First-principles data

| Compound | Space group | Method | Bulk modulus B [GPa] |
|---|---|---|---|
| ordered Mo2CSi0.5Ge0.5 | P-6m2, no. 187 | HSE06 | 245 |
| ordered AgCa0.5Sr0.5Cl3 | R3, no. 146 | PBEsol | 38 |
| LaYSiSe | R3m, no. 160 | PET-MAD-S 1.6 (machine-learned potential) | 59 |
| CsRbHfBr6 | I-4, no. 82 | PBEsol | 12 |
| SrGa2O4 | P21/m | r2SCAN | 141 |
| Pt3Pd3Ag3InGa2 | Cmm2, no. 35 | r2SCAN | 154 |
| CsIrSe2 | P-3m1, no. 164 | PBEsol | 64 |
| TaIrRhZn | I-4m2 | PET-OMat-S (machine-learned potential) | 229 |
| LiTaIrGa | F-43m, no. 216 | PBEsol | 195 |
| Ca2AuO2Cl | R-3m, no. 166 | PBEsol | 65 |
| ordered Ga0.5Al0.5P0.25Sb0.75 | Pmm2, no. 25 | PBEsol | 59 |
| ZrAgGa2 | P4/mmm, no. 123 | HSE06 | 110 |
| ZnAlBTe4 | I-4, no. 82 | SevenNet-0 (machine-learned potential) | 32 |
| ordered HfAs0.5P0.5 | R3m, no. 160 | MACE-MPA-0 (machine-learned potential) | 131 |
| SrAuP | P-6m2 | PBEsol | 74 |
| ordered Sn0.1Ge0.9 | I-4m2, no. 119 | MACE-MPA-0 (machine-learned potential) | 67 |
| TaPd2 | I4/mmm, no. 139 | PBEsol | 231 |
| GaGeSb2 | R-3m | PBEsol | 67 |
| NbFeNiSi2 | I-4m2, no. 119 | HSE06 | 223 |
| ordered CsK0.5Rb0.5Se | P-4m2, no. 115 | PBEsol | 15 |
| YNbSe4 | C2/c, no. 15 | PBEsol | 68 |
| Zr2Ta2C3Si | Imm2, no. 44 | PET-MAD-S 1.6 (machine-learned potential) | 221 |
| Ta6Mn4CoPd | I4/mmm | PET-OMat-S (machine-learned potential) | 217 |
| Ca2Ir | Fm-3m, no. 225 | r2SCAN | 51 |